Task: estimate the BEEF-vdW result for MnCoPd2Ni8 (P-1) (remark: doubtful: it includes the strain energy of another functional's geometry).
Answer: mixing enthalpy with respect to C2/m CoPdNi4 and C2/m MnPdNi4 -3.958 meV per atom